First-principles data

DFT-r2SCAN run on GaAu₃Y₂ (Pmm2) finished: bulk modulus = 98 GPa
r²SCAN+rVV10 run on UCaK₂Se₄ (P2/m) finished: me* = 3.50 m₀
DFT-r2SCAN run on LaAg4Al (F-43m) finished: convex hull distance ΔE_hull = 100 meV per atom, cohesive energy per atom = 3.34 eV per atom, calculated density = 8.05 g/cm3
DFT-r2SCAN run on IrRhCo₂ (I-4m2) finished: magnetisation μ0M = 0.98 T, spin polarization P at the Fermi energy = -3 %